crystal & system & method & remark & result \\
\hline
the gas-phase dissociation RuMeCl2 → RuMeCl + Cl & - & r²SCAN-D4//ωB97X-D3(BJ) & not checked against measurements; a ground state's spin is unsure & bond dissociation energy at 0 K 3.89 eV \\
near-interface oxygen vacancy in a-HfO$_2$/a-InGaZn$_4$O$_7$ & 0.6 Å from interface 1 in a-InGaZn$_4$O$_7$, coordinated by 1 Ga, 1 Hf and 1 Zn & r²SCAN & one site in one model; one charge is only metastable; the glass itself may hold the carrier; a nearby site is lower; a lower state of another sort isn't counted; includes a wider rearrangement of the stack; not converged with the cell's size; a lower structure may be missing; the same calculation in HSE06 missed its lab check & (+2/0) charge transition level above the a-InGaZn$_4$O$_7$ VBM 1.98 eV \\
hybrid organosilica glass (SiCOH) with CH$_2$ substituted for one in four bridging oxygens (simulation cell Si$_{32}$C$_{16}$O$_{48}$H$_{32}$) & reaction Si-O + NH3 → Si-NH2 + H-O of one molecule with one Si-O bond, scissile bond of 1.62 Å chosen to give a low-energy product, attacked Si center 4-fold coordinated by O, departing O 2-fold by Si with a bond angle of 131° & r²SCAN on r²SCAN+rVV10 geometries & the same calculation in r2SCAN+rVV10 missed its lab check on reaction energies; the glass is a bond-switching model & reaction energy relative to the gas-phase molecule and the pristine glass (negative = exothermic) 0.35 eV \\
the reaction Mo(CH3NCH2)* → Mo* + CH3NCH2* on Si-terminated tetragonal MoSi2(112) & - & harmonic transition-state theory on RPBE//rev-vdW-DF2 & no saddle was found on the path & log10 of the forward rate coefficient in s⁻¹ at 200 °C -0.1; log10 of the forward rate coefficient in s⁻¹ at 300 °C 2.5; log10 of the forward rate coefficient in s⁻¹ at 400 °C 4.4; 300 °C reverse rate constant per site at unit coverages, log10(k/s⁻¹) 9.4 \\
Si vacancy near the interface of pseudomorphic Si$_{0.5}$Ge$_{0.5}$ on Si(001) & 3.4 Å from interface 1 into the Si, bonded to 4 Si atoms & HISS & one site in one model; shallow levels aren't counted; the defect moves or rebonds away from this site & stable charge state at the VBM of Si$_{0.5}$Ge$_{0.5}$ 0.00 e; most stable defect charge when the Fermi energy is at the bottom of the Si$_{0.5}$Ge$_{0.5}$ conduction band -2 e \\
(001)Si/SiO$_2$ structure (model no. 2) & Si atom (bonded to 4 Si at 2.35 to 2.51 Å; 4.2 Å from the defect's centre; 6.7 Å into the Si from the interface) at interstitial H (charge -1; 9.1 Å into the Si from the interface) in a stack & HSE06 ΔSCF & atoms' shifts narrowly missed their lab check; one small model of the interface; the frozen core made Si's shifts 12% too large in test molecules & change in the same atom's Si 2p binding energy on introducing the defect -0.73 eV \\
Se on N's site in free-standing monolayer h-BN & - & rev-vdW-DF2 & depends on the cell's size; a lower bound, as the guest's own compounds aren't counted; not checked against measurements & defect formation energy in the neutral charge state, B-rich limit, elemental solid Se reference 3.05 eV; defect formation energy in the neutral charge state, N-rich limit, elemental solid Se reference 5.60 eV \\
amorphous SiO$_2$ surface at a coverage of 4.1 OH per nm² & N atom (in a molecule with no bond to the surface; bonded to 2 C and Si; accepting an H bond from O; one of 2 alike) of intact adsorbed SiMe2(NMe2)2, θ = 0.69 nm⁻² & r²SCAN ΔSCF on r²SCAN+rVV10 geometries & its lab check passed, but had no case like this; one small patch, and a learned potential made the glass; the surface is metastable, as it has a lower form & N 1s XPS binding energy referred to the vacuum level of the surface before adsorption and calibrated to a single measured peak 404.67 eV \\